First-principles data

DFT-HSE06 run on HgMoO4 (C2/c) finished: calculated band gap = 3.57 eV